Relaxed structures from a DFT study of an Al vacancy near the interface of pseudomorphic Al0.5Ga0.5N on GaN(0001)

They can include metastable forms and reference structures, such as a clean host or a free molecule. Learned potentials proposed many of the starting structures, and made any amorphous part.

A periodic cell (Al79Ga240N320, charge +3), relaxed in HSE06:
639
Lattice="12.7344 11.0283 0 -12.7344 11.0283 0 0 0 25.6158" pbc="T T T"
N -9.546 12.866 0.645
N 0.021 1.834 0.701
N -4.769 4.59 0.681
N -1.58 4.592 0.724
N 1.599 4.591 0.675
N 4.781 4.596 0.725
N -6.364 7.347 0.688
N -3.175 7.35 0.728
N 0.004 7.348 0.68
N 3.191 7.352 0.723
N 6.37 7.351 0.68
N -11.132 10.119 0.707
N -7.955 10.111 0.678
N -4.768 10.108 0.733
N -1.589 10.107 0.683
N 1.598 10.11 0.724
N 4.779 10.107 0.679
N 7.97 10.11 0.725
N 11.15 10.109 0.681
N -6.363 12.866 0.723
N -3.181 12.866 0.686
N 0.006 12.867 0.726
N 3.187 12.864 0.68
N 6.378 12.865 0.724
N 9.562 12.863 0.679
N -4.772 15.623 0.685
N -1.584 15.626 0.727
N 1.595 15.622 0.683
N 4.783 15.622 0.727
N -3.175 18.383 0.727
N 0.006 18.381 0.685
N 3.191 18.38 0.732
Ga -3.182 3.671 1.342
Ga 3.185 3.67 1.34
Ga -4.773 6.426 1.344
Ga 1.593 6.434 1.341
Ga -6.365 9.184 1.346
Ga 0.001 9.188 1.339
Ga 6.367 9.19 1.339
Ga -7.959 11.944 1.34
Ga -1.59 11.943 1.342
Ga 4.776 11.944 1.337
Ga 11.149 11.944 1.338
Ga -3.181 14.702 1.344
Ga 3.183 14.698 1.34
Ga -4.775 17.461 1.342
Ga 1.591 17.454 1.347
Ga 0.003 20.217 1.341
Ga 0.012 3.675 1.351
Ga -1.58 6.435 1.355
Ga 4.786 6.442 1.356
Ga -9.54 9.192 1.353
Ga -3.17 9.19 1.358
Ga 3.194 9.196 1.351
Ga 9.561 9.193 1.357
Ga -4.763 11.948 1.358
Ga 1.602 11.95 1.352
Ga 7.971 11.95 1.353
Ga -11.125 11.951 1.352
Ga -6.353 14.707 1.358
Ga 0.01 14.706 1.355
Ga 6.378 14.704 1.353
Ga -1.582 17.464 1.357
Ga 4.787 17.459 1.36
N -3.18 3.674 3.297
N 0.007 3.673 3.299
N 3.185 3.671 3.292
N -4.774 6.431 3.298
N -1.586 6.432 3.304
N 1.593 6.429 3.295
N 4.78 6.433 3.304
N -9.547 9.194 3.302
N -6.369 9.19 3.299
N -3.18 9.19 3.307
N 0.001 9.188 3.295
N 3.188 9.19 3.302
N 6.369 9.189 3.294
N 9.559 9.193 3.306
N -11.134 11.949 3.299
N -7.961 11.947 3.293
N -4.773 11.949 3.306
N -1.592 11.946 3.298
N 1.596 11.948 3.303
N 4.777 11.946 3.294
N 7.967 11.949 3.303
N 11.15 11.948 3.293
N -6.364 14.705 3.305
N -3.183 14.704 3.298
N 0.004 14.706 3.305
N 3.184 14.703 3.296
N 6.373 14.705 3.304
N -4.774 17.461 3.297
N -1.586 17.464 3.307
N 1.593 17.461 3.301
N 4.779 17.463 3.308
N 0.005 20.221 3.295
Ga 0.005 1.837 3.939
Ga -4.772 4.595 3.938
Ga -1.588 4.593 3.935
Ga 1.596 4.594 3.939
Ga 4.777 4.595 3.936
Ga -6.364 7.352 3.941
Ga -3.182 7.351 3.937
Ga 0.004 7.353 3.937
Ga 3.185 7.353 3.934
Ga 6.371 7.354 3.938
Ga -11.139 10.11 3.94
Ga -7.956 10.11 3.942
Ga -4.774 10.108 3.937
Ga -1.588 10.11 3.939
Ga 1.593 10.109 3.933
Ga 4.779 10.11 3.935
Ga 7.961 10.109 3.934
Ga 11.149 10.111 3.94
Ga -9.546 12.867 3.945
Ga -6.366 12.865 3.938
Ga -3.18 12.867 3.94
Ga 0.002 12.865 3.935
Ga 3.187 12.866 3.936
Ga 6.369 12.865 3.933
Ga 9.557 12.866 3.938
Ga -4.771 15.625 3.939
Ga -1.589 15.623 3.937
Ga 1.595 15.622 3.939
Ga 4.777 15.621 3.936
Ga -3.181 18.38 3.936
Ga 0.004 18.382 3.941
Ga 3.185 18.38 3.938
N 0.003 1.837 5.896
N -4.775 4.596 5.893
N -1.589 4.594 5.893
N 1.593 4.593 5.896
N 4.773 4.593 5.893
N -6.367 7.354 5.896
N -3.184 7.352 5.893
N 0 7.353 5.892
N 3.183 7.352 5.889
N 6.367 7.352 5.892
N -11.142 10.112 5.898
N -7.961 10.112 5.899
N -4.777 10.11 5.894
N -1.593 10.11 5.894
N 1.591 10.109 5.889
N 4.776 10.11 5.89
N 7.959 10.109 5.89
N 11.146 10.111 5.898
N -9.552 12.866 5.9
N -6.371 12.865 5.895
N -3.185 12.867 5.895
N -0.002 12.866 5.891
N 3.184 12.867 5.892
N 6.367 12.866 5.89
N 9.554 12.865 5.894
N -4.776 15.623 5.894
N -1.593 15.624 5.893
N 1.592 15.624 5.894
N 4.775 15.624 5.892
N -3.184 18.38 5.893
N 0 18.384 5.897
N 3.183 18.384 5.896
Ga -3.184 3.677 6.524
Ga 0 3.675 6.53
Ga 3.184 3.676 6.532
Ga -4.775 6.434 6.526
Ga -1.592 6.434 6.524
Ga 1.592 6.435 6.523
Ga 4.774 6.434 6.524
Ga -9.552 9.191 6.534
Ga -6.367 9.191 6.528
Ga -3.184 9.191 6.527
Ga 0 9.192 6.524
Ga 3.182 9.191 6.523
Ga 6.366 9.191 6.524
Ga 9.549 9.19 6.524
Ga -11.143 11.947 6.536
Ga -7.96 11.949 6.535
Ga -4.776 11.947 6.528
Ga -1.592 11.948 6.526
Ga 1.59 11.947 6.524
Ga 4.775 11.948 6.523
Ga 7.958 11.947 6.523
Ga 11.144 11.949 6.531
Ga -6.368 14.705 6.527
Ga -3.184 14.704 6.527
Ga -0.001 14.703 6.526
Ga 3.183 14.704 6.525
Ga 6.366 14.704 6.524
Ga -4.776 17.461 6.526
Ga -1.593 17.461 6.526
Ga 1.592 17.461 6.526
Ga 4.775 17.461 6.526
Ga 0.002 20.22 6.532
N -3.188 3.678 8.481
N -0.004 3.673 8.495
N 3.181 3.673 8.495
N -4.779 6.435 8.484
N -1.596 6.436 8.484
N 1.588 6.436 8.48
N 4.772 6.434 8.483
N -9.557 9.193 8.5
N -6.371 9.192 8.487
N -3.189 9.193 8.487
N -0.004 9.193 8.481
N 3.18 9.191 8.482
N 6.364 9.191 8.481
N 9.547 9.19 8.485
N -11.146 11.948 8.505
N -4.781 11.948 8.488
N -1.597 11.949 8.484
N 1.587 11.948 8.483
N 4.772 11.948 8.48
N 7.955 11.947 8.483
N -7.966 11.95 8.498
N 11.143 11.95 8.494
N -6.37 14.705 8.486
N -3.188 14.704 8.485
N -0.004 14.704 8.486
N 3.18 14.705 8.482
N 6.363 14.705 8.484
N -4.779 17.461 8.483
N -1.596 17.461 8.487
N 1.589 17.461 8.485
N 4.772 17.463 8.488
N 0.002 20.221 8.496
Ga -0.003 1.838 9.129
Ga -4.78 4.598 9.111
Ga -1.601 4.599 9.111
Ga 1.59 4.603 9.11
Ga 4.775 4.598 9.116
Ga -6.369 7.354 9.115
Ga -3.189 7.355 9.114
Ga -0.003 7.357 9.11
Ga 3.18 7.355 9.113
Ga 6.365 7.354 9.111
Ga -11.147 10.112 9.133
Ga -7.958 10.11 9.117
Ga -4.78 10.111 9.12
Ga -1.595 10.112 9.114
Ga 1.587 10.11 9.114
Ga 4.772 10.111 9.11
Ga 7.952 10.109 9.112
Ga 11.136 10.108 9.11
Ga -9.555 12.868 9.131
Ga -6.369 12.869 9.118
Ga -3.187 12.867 9.117
Ga -0.006 12.865 9.116
Ga 3.18 12.866 9.111
Ga 6.36 12.866 9.112
Ga 9.543 12.87 9.108
Ga -4.778 15.624 9.116
Ga -1.597 15.62 9.116
Ga 1.589 15.621 9.112
Ga 4.77 15.621 9.114
Ga -3.19 18.378 9.115
Ga -0.003 18.376 9.111
Ga 3.179 18.376 9.116
N -0.003 1.835 11.117
N -4.781 4.599 11.071
N -1.606 4.6 11.074
N 1.588 4.605 11.069
N 4.773 4.598 11.078
N -6.372 7.357 11.077
N -3.195 7.356 11.078
N -0.006 7.359 11.069
N 3.177 7.355 11.074
N 6.365 7.355 11.07
N -11.15 10.116 11.123
N -7.96 10.111 11.08
N -4.787 10.112 11.086
N -1.598 10.114 11.073
N 1.583 10.11 11.075
N 4.771 10.112 11.069
N 7.95 10.109 11.075
N 11.134 10.108 11.074
N -9.562 12.866 11.115
N -6.376 12.868 11.082
N -3.192 12.867 11.078
N -0.011 12.864 11.078
N 3.178 12.867 11.07
N 6.356 12.866 11.074
N 9.542 12.871 11.069
N -4.781 15.623 11.077
N -1.603 15.619 11.079
N 1.587 15.623 11.073
N 4.766 15.621 11.077
N -3.193 18.377 11.078
N -0.005 18.376 11.074
N 3.175 18.376 11.082
Ga -3.196 3.68 11.705
Ga -0.007 3.7 11.684
Ga 3.178 3.698 11.703
Ga -4.783 6.434 11.709
Ga -1.598 6.445 11.695
Ga 1.584 6.446 11.707
Ga 4.772 6.442 11.698
Ga -9.54 9.181 11.695
Ga -6.371 9.189 11.718
Ga -3.188 9.196 11.7
Ga -0.009 9.195 11.709
Ga 3.179 9.195 11.698
Ga 6.356 9.19 11.707
Ga 9.537 9.186 11.696
Ga -7.953 11.944 11.71
Ga -1.602 11.948 11.713
Ga 1.586 11.949 11.698
Ga 4.764 11.946 11.707
Ga 7.947 11.948 11.694
Ga 11.116 11.941 11.694
Ga -11.146 11.952 11.732
Ga -4.781 11.952 11.71
Ga -6.371 14.706 11.709
Ga -3.194 14.702 11.715
Ga -0.006 14.702 11.699
Ga 3.175 14.7 11.708
Ga 6.362 14.704 11.696
Ga -4.787 17.459 11.711
Ga -1.601 17.455 11.698
Ga 1.583 17.453 11.708
Ga 4.775 17.457 11.698
Ga -0.022 20.205 11.697
N 0.015 3.723 13.645
N -3.223 3.663 13.679
N 3.151 3.688 13.669
N -4.813 6.419 13.682
N 1.553 6.429 13.675
N -1.572 6.465 13.654
N 4.799 6.462 13.654
N -9.509 9.193 13.665
N -6.409 9.177 13.698
N -3.165 9.216 13.66
N -0.04 9.182 13.679
N 3.206 9.213 13.655
N 6.329 9.176 13.678
N 9.569 9.204 13.656
N -7.985 11.929 13.687
N -1.636 11.934 13.686
N 4.735 11.931 13.678
N 11.08 11.925 13.673
N -4.761 11.97 13.676
N 1.612 11.967 13.656
N 7.974 11.964 13.654
N -6.347 14.716 13.671
N -3.227 14.685 13.687
N 0.021 14.721 13.658
N 3.146 14.686 13.68
N 6.391 14.721 13.655
N -4.816 17.441 13.683
N 1.554 17.44 13.684
N -1.575 17.471 13.658
N 4.804 17.473 13.659
N -0.053 20.183 13.678
N -11.124 11.968 13.834
Ga -0.096 1.897 14.205
Ga -11.15 10.015 14.212
Al 11.118 10.101 14.248
Al -9.486 12.928 14.223
Al 9.516 12.872 14.249
Al -4.789 4.598 14.253
Ga -1.613 4.623 14.263
Al 1.586 4.618 14.254
Ga 4.78 4.62 14.281
Al -6.374 7.35 14.257
Ga -3.193 7.365 14.267
Al -0.008 7.365 14.255
Ga 3.179 7.363 14.272
Al 6.359 7.358 14.257
Al -7.959 10.115 14.274
Ga -4.778 10.115 14.277
Al -1.601 10.114 14.259
Ga 1.586 10.115 14.27
Al 4.765 10.111 14.255
Ga 7.947 10.11 14.266
Ga -6.37 12.871 14.299
Al -3.196 12.867 14.268
Ga -0.008 12.865 14.271
Al 3.172 12.863 14.256
Ga 6.353 12.867 14.265
Al -4.786 15.622 14.265
Ga -1.601 15.614 14.27
Al 1.582 15.612 14.255
Ga 4.771 15.615 14.267
Ga -3.195 18.375 14.268
Al -0.018 18.354 14.253
Ga 3.187 18.354 14.267
N 1.539 4.591 16.14
Al -11.153 11.961 16.112
N -9.575 12.891 16.141
N -0.005 1.872 16.218
N -4.816 4.579 16.154
N -1.577 4.623 16.228
N 4.805 4.626 16.228
N -6.409 7.336 16.16
N -0.044 7.347 16.153
N 6.332 7.342 16.154
N -3.168 7.378 16.23
N 3.204 7.375 16.233
N -11.122 10.111 16.231
N -8.01 10.111 16.197
N -4.762 10.131 16.244
N -1.638 10.097 16.158
N 1.612 10.13 16.231
N 4.738 10.094 16.155
N 7.985 10.128 16.229
N 11.106 10.092 16.156
N -3.244 12.846 16.171
N 3.142 12.847 16.155
N 0.014 12.881 16.233
N 6.387 12.882 16.228
N 9.508 12.851 16.153
N -4.822 15.6 16.167
N -1.575 15.633 16.233
N 1.55 15.599 16.157
N 4.798 15.634 16.23
N -3.162 18.396 16.231
N -0.041 18.356 16.157
N 3.206 18.39 16.235
N -6.393 12.87 16.293
Ga -3.203 3.68 16.785
Al 0.001 3.71 16.762
Ga -4.787 6.429 16.791
Ga 1.573 6.445 16.799
Al 4.776 6.45 16.798
Al -1.595 6.456 16.781
Al -9.547 9.175 16.776
Ga -6.374 9.181 16.792
Al -3.186 9.201 16.794
Ga -0.017 9.198 16.795
Al 3.181 9.2 16.792
Ga 6.35 9.19 16.794
Al 9.54 9.187 16.787
Ga -1.615 11.945 16.797
Ga 4.756 11.942 16.794
Al 7.947 11.948 16.782
Ga 11.109 11.94 16.762
Ga -8.044 11.961 16.831
Al -4.796 11.95 16.811
Al 1.586 11.951 16.792
Al -6.384 14.718 16.806
Ga -3.207 14.698 16.802
Al -0.007 14.7 16.792
Ga 3.168 14.692 16.794
Al 6.366 14.702 16.788
Ga 1.575 17.439 16.787
Ga -4.798 17.457 16.794
Al -1.605 17.452 16.785
Al 4.781 17.45 16.784
Ga -0.029 20.199 16.766
Ga 3.16 3.719 16.863
N 0.024 3.735 18.671
N 3.142 3.858 18.728
N -1.57 6.482 18.682
N 4.83 6.504 18.691
N -9.503 9.156 18.686
N -3.161 9.22 18.693
N 3.214 9.225 18.689
N 9.592 9.214 18.686
N 11.103 11.927 18.741
N -4.789 11.968 18.713
N 1.617 11.973 18.689
N 7.983 11.965 18.68
N -6.349 14.731 18.709
N 0.023 14.72 18.689
N 6.406 14.716 18.686
N -1.576 17.466 18.683
N 4.824 17.458 18.685
N -0.041 20.181 18.743
N -3.211 3.658 18.755
N -4.801 6.408 18.754
N 1.527 6.468 18.761
N -6.393 9.156 18.76
N -0.046 9.197 18.757
N 6.343 9.191 18.756
N -1.644 11.936 18.759
N 4.738 11.932 18.756
N -3.232 14.684 18.765
N 3.149 14.683 18.757
N 1.552 17.429 18.757
N -4.808 17.45 18.759
N -8.122 11.908 18.937
Al -4.787 4.588 19.325
Al 1.618 4.639 19.297
Ga 4.747 4.632 19.29
Ga -1.624 4.668 19.323
Al -6.358 7.319 19.329
Ga -3.188 7.373 19.33
Al -0.019 7.387 19.322
Ga 3.19 7.37 19.31
Al 6.37 7.373 19.323
Ga -4.765 10.114 19.344
Al -1.605 10.119 19.329
Ga 1.596 10.122 19.326
Al 4.768 10.111 19.324
Ga 7.963 10.116 19.326
Al 11.125 10.096 19.334
Al -3.199 12.867 19.332
Ga -0.001 12.866 19.328
Al 3.171 12.858 19.327
Ga 6.361 12.866 19.327
Al 9.488 12.871 19.32
Al -4.785 15.634 19.333
Ga -1.596 15.609 19.33
Al 1.578 15.594 19.328
Ga 4.788 15.597 19.33
Al -0.036 18.308 19.326
Ga 3.211 18.279 19.336
Ga -3.184 18.382 19.327
Ga -0.306 2.058 19.404
Ga -11.121 9.722 19.427
Al -7.944 9.972 19.38
Ga -6.338 12.93 19.39
N -9.359 12.16 19.54
N -9.428 12.355 20.782
N 0.064 1.854 21.242
N -4.799 4.561 21.217
N 1.55 4.598 21.212
N -6.388 7.3 21.22
N -0.049 7.349 21.218
N 6.358 7.355 21.22
N -7.954 10.005 21.246
N -1.629 10.094 21.223
N 4.748 10.093 21.219
N 11.119 10.084 21.217
N -3.208 12.848 21.224
N 3.152 12.843 21.22
N 9.535 12.843 21.21
N -4.804 15.611 21.227
N 1.558 15.593 21.22
N -0.034 18.343 21.213
N -1.548 4.609 21.281
N 4.842 4.646 21.285
N -3.152 7.365 21.291
N 3.22 7.376 21.287
N -11.115 10.058 21.277
N -4.738 10.12 21.302
N 1.623 10.129 21.289
N 8.004 10.134 21.287
N -6.29 12.895 21.322
N 0.033 12.881 21.29
N 6.407 12.879 21.287
N -1.56 15.635 21.29
N 4.812 15.626 21.289
N -3.143 18.399 21.288
N 3.22 18.369 21.288
Al -11.166 11.872 21.776
Ga -3.189 3.67 21.866
Al 0.018 3.711 21.88
Ga 3.193 4.029 21.923
Ga -4.77 6.406 21.87
Al -1.586 6.444 21.869
Ga 1.564 6.501 21.861
Al 4.814 6.497 21.859
Al -9.506 9.134 21.904
Ga -6.322 9.124 21.89
Al -3.164 9.188 21.872
Ga -0.011 9.205 21.866
Al 3.194 9.207 21.86
Ga 6.366 9.204 21.864
Al 9.549 9.186 21.866
Ga -7.799 11.843 21.872
Al -4.722 11.941 21.884
Ga -1.591 11.944 21.868
Ga 4.768 11.943 21.863
Al 7.966 11.949 21.866
Ga 11.108 11.913 21.881
Al 1.601 11.951 21.864
Al -6.337 14.727 21.886
Ga -3.188 14.698 21.869
Al 0.006 14.699 21.866
Ga 3.177 14.687 21.866
Al 6.38 14.697 21.866
Al -1.592 17.448 21.869
Ga 1.581 17.428 21.873
Al 4.797 17.435 21.874
Ga -4.775 17.464 21.868
Ga -0.052 20.162 21.894
N -11.067 11.972 23.65
N -3.205 3.653 23.815
N 0.046 3.691 23.75
N 3.161 3.658 23.782
N -4.8 6.406 23.822
N -1.549 6.448 23.757
N 1.564 6.414 23.813
N 4.82 6.459 23.752
N -9.506 9.199 23.767
N -6.387 9.159 23.832
N -3.14 9.206 23.762
N -0.029 9.171 23.82
N 3.226 9.213 23.754
N 6.343 9.177 23.819
N 9.598 9.213 23.755
N -7.983 11.922 23.783
N -1.62 11.927 23.822
N 4.75 11.929 23.818
N 11.132 11.927 23.812
N -4.729 11.962 23.769
N 1.633 11.968 23.757
N 8.01 11.969 23.755
N -6.321 14.728 23.768
N -3.211 14.684 23.823
N 0.04 14.723 23.758
N 3.155 14.683 23.82
N 6.412 14.721 23.757
N -4.8 17.445 23.822
N 1.563 17.439 23.822
N -1.548 17.483 23.758
N 4.819 17.476 23.761
N -0.023 20.198 23.824
Ga 0.028 1.839 24.377
Al -4.773 4.587 24.404
Ga -1.587 4.6 24.399
Al 1.577 4.605 24.412
Ga 4.82 4.618 24.412
Al -6.361 7.336 24.414
Ga -3.172 7.352 24.399
Al -0.002 7.356 24.404
Ga 3.197 7.366 24.395
Al 6.377 7.36 24.404
Ga -11.122 10.108 24.384
Al -7.948 10.09 24.409
Ga -4.754 10.106 24.408
Al -1.588 10.108 24.405
Ga 1.603 10.116 24.393
Al 4.778 10.111 24.4
Ga 7.972 10.115 24.396
Al 11.143 10.102 24.412
Al -9.536 12.859 24.372
Ga -6.338 12.875 24.402
Al -3.173 12.865 24.41
Ga 0.013 12.867 24.395
Al 3.186 12.862 24.401
Ga 6.38 12.867 24.393
Al 9.554 12.866 24.405
Al -4.761 15.628 24.409
Ga -1.577 15.623 24.397
Al 1.593 15.612 24.405
Ga 4.788 15.616 24.397
Ga -3.169 18.384 24.398
Al 0.003 18.367 24.413
Ga 3.197 18.361 24.409
